Simulation summary

1. a 4-atom Re cluster on Si(111), with one CH3 on each top Si atom, lowest heaped or upright form: r2SCAN+rVV10 (remark: may include a change of the surface itself) d_min(Re-Re) in the cluster 2.24 Å, min. distance to a surface hydrogen atom 2.14 Å, net Bader charge of the cluster 0.03 e, Hirshfeld net spin population N↑ − N↓ of the cluster 0.1 μB, cluster–support adhesion energy, E_adh (gas-phase cluster fixed in the adsorbed geometry as reference, positive for binding) 0.84 eV
2. Re_4 cluster on monolayer MoSe2, energetically preferred 3D or upright adsorption geometry: r2SCAN+rVV10 d_min(Re-Re) in the cluster 2.37 Å, min. distance to a surface selenium atom 2.36 Å, net Bader charge of the cluster 0.94 e, Hirshfeld net spin population N↑ − N↓ of the cluster 0.2 μB, cluster–support adhesion energy, E_adh (gas-phase cluster fixed in the adsorbed geometry as reference, positive for binding) 5.85 eV